Calculated properties

When the (Si_C + Vac_C) complex in 4H-carborundum (4H polytype, charge +1, spin 1/2, on the quasi-cubic site of C and the quasi-cubic site of C, about C1 symmetry, nucleus: Si with 3 C at 1.85 to 1.89 Å, 3.2 Å from the atom with the most spin) is calculated with r2SCAN on HSE06 geometries, the net spin within the atom's Voronoi cell is 0.162 electrons.